At the r2SCAN+rVV10 level, ScB3S6 [P-6, #174] shows a volume of 21.2 A^3/atom.
According to DFT-r2SCAN, Y5AsP3 [Cm, #8] has a volume of 25.3 A^3/atom.